Computed values

We ran r²SCAN on SrIn2As2 (P63/mmc) and found that its formation energy is -0.81 eV/atom.

We ran perturbation theory (r2SCAN) on CuAu2TaSe4 (P-42m) (temperature: 600, bands: hse06, carriers: electrons, doping: 19) and found that its electronic permittivity, as AMSET was given it is 7.2.